Crystal; Space group; Method; Result
Mn4Co4SbAs3; P-43m; r2SCAN; ΔEf -0.21 eV per atom
Rb2Se2O7; C2/c; HSE06; calculated band-gap energy 5.37 eV
Ca3N2; Ia-3; r2SCAN; bulk modulus 73 GPa
LiNbN2; Pnma; r2SCAN; "rigidity modulus 62.7 GPa; tensile modulus 160 GPa"
Ta4CoSi; P4/mcc; r2SCAN; "rigidity modulus 136 GPa; tensile modulus 341 GPa"
LaTa7O19; P1; HSE06; "calculated smallest direct band-gap energy Eg,dir 4.64 eV; crystallographic density Dx 7.80 g cm⁻³; signed distance to the hull of all other phases (positive above) 26 meV per atom"
TiOTe; P213; r2SCAN+U; bulk modulus 119 GPa
ordered Mg0.5Zn0.5S; P3m1; r2SCAN; ΔEf -1.30 eV per atom
Rb2In2TeS3; C2/c; HSE06; calculated band-gap energy 2.64 eV
Mn3Sn2S2; R-3m; r2SCAN; ΔEf -0.42 eV per atom
CdI; R-3m; HSEsol; net spin moment 0.00 μB/atom
MgCd2P2; P-3m1; DD-r2SCANH with spin-orbit coupling; calculated band-gap energy 1.09 eV